Q: What does HISS give for C$_{12}$H$_{7}$NO$_{3}$ (P-1) (P = 2 GPa)?
A: The calculated smallest direct gap is 3.121 eV.